DFT results

| crystal | symmetry | case | experimental value | functional | remark | result |
|---|---|---|---|---|---|---|
| B1 PbS | - | +1.5% axial strain in the [001] direction | - | DFT (PBE) | - | energy relative to the unstrained cell 2.205 meV/atom; uniaxial stress, positive in tension 1.674 GPa |
| ordered HfS1.5Se0.5 | - | 2D sheet | - | DFT (PBE) | - | lattice constant a 3.674 Å; lattice constant b 6.358 Å; mean distance to the nearest neighbour 2.569 Å; height between the outermost atoms 3.060 Å; shortest distance from S to its first shell of neighbours 2.542 Å; longest distance from S to its first shell of neighbours 2.560 Å |
| AlBNP | P-6m2 | +2% uniaxial strain along [11-20] | - | PBE+D3(BJ) | - | volume 14 Å³/atom |
| BaNi2Si2O8 | P-3m1, #164 | - | - | PBE+U | - | largest spin moment on one atom 2.170 μB |
| Ru3NiSi4 | Pm, #6 | biaxial ε_∥ = -3.6%, (100) plane | - | r2SCAN+rVV10 | - | density of states within about 0.2 eV of the Fermi level 0.337 states/eV per atom |
| IrPt | Pm-3m, #221 | - | - | MACE-MPA-0 (machine-learned potential) | - | formation energy 0.4 eV/atom |
| HfTaC2 | P4/mmm | - | Ta0.5Hf0.5C (alloy, rock salt, Fm-3m): density 13.6 g/cm³ (X-ray diffraction) | r2SCAN meta-GGA | - | lattice constant a 3.214 Å; lattice constant c 4.535 Å; density 13.59 g/cm³; mean distance to the nearest neighbour 2.268 Å |
| fluorite MgF2 | - | ε = -3% along [110], all other strain components zero | unstrained MgF2 (P42/mnm): band gap 12.0 eV | PBE0@PBE | - | calculated band gap 9.3 eV |
| moschelite (HgI) | I4/mmm, #139 | +0.75% axial strain in the [100] direction | - | rev-vdW-DF2 | doubtful | hole mass (harmonic mean over directions) 0.544 m_e |
| Li2SrTa2Te7 | I4/mmm, #139 | - | - | MACE-MPA-0 (machine-learned potential) | - | volume 28 Å³/atom |
| Mn2Ni2N | Cmmm, #65 | - | - | MACE-MPA-0 (machine-learned potential) | - | bulk modulus 161 GPa |
| ordered PtNiSi0.5Ge1.5 | Pm, #6 | - | - | DFT (PBEsol) | - | shortest distance from Ni to its first shell of neighbours 2.336 Å; longest distance from Ni to its first shell of neighbours 3.004 Å |
| CsLiCdF4 | P4/mmm, #123 | at the lattice parameters of CsLiZnF4 | - | r2SCAN meta-GGA | - | calculated smallest direct gap 5.004 eV |
| Pt3Al | Pm-3m, #221 | - | - | revPBE | - | density of states within about 0.2 eV of the Fermi level 0.710 states/eV per atom; mean Fermi velocity 3.698 10⁵ m/s |
| SrCo2As2 | I4/mmm, #139 | - | - | r2SCAN meta-GGA | - | density of states within about 0.2 eV of the Fermi level 0.557 states/eV per atom; spin polarisation near the Fermi level 21.48 %; largest spin moment on one atom 0.628 μB |
| Ta2VN3 | P-6, #174 | +0.8% axial strain in the [1-100] direction | - | DFT (PBEsol) | - | energy relative to the unstrained cell 0.869 meV/atom; uniaxial stress, positive in tension 3.277 GPa |